gaseous MoCp2(NH2), name: amidobis(cyclopentadienyl)molybdenum
functional: ωB97X-D3(BJ)
Hirshfeld atomic charge of Mo: 0.41 e
Hirshfeld fragment charge of each Cp: -0.09 e
Hirshfeld partial charge on the amido ligand: -0.23 e
Hirshfeld spin density on Mo: 0.63
Hirshfeld spin population on each cyclopentadienyl ligand: 0.08
Hirshfeld spin on NH2: 0.21

gaseous MoO2(NMe2)2, name: bis(dimethylamido)dioxomolybdenum
functional: ωB97X-D3(BJ)
Hirshfeld atomic charge of Mo: 0.90 e
per-atom O Hirshfeld charge: -0.39 e
Hirshfeld group charge per coordinated dimethylamide: -0.06 e